* low-density amorphous InGaZnO4 (4.75 g/cm³), In atom (bonded to 4 O; 2.56 Å from the defect) at interstitial H (charge -1; as a hydroxyl; nearest metals Zn at 2.3 Å, In at 2.6 Å, In at 2.7 Å, In at 2.8 Å and Ga at 2.9 Å): HSE06 on r²SCAN geometries (remark: such values missed their lab check, which had only other elements; a learned potential made the glass; metals trap two of the electrons, and in HSE06 such forms are almost never as stable as charge +1; includes a lasting rearrangement of the glass; the sign means little, as η is near 1) indium-115 quadrupolar coupling C_Q -328 MHz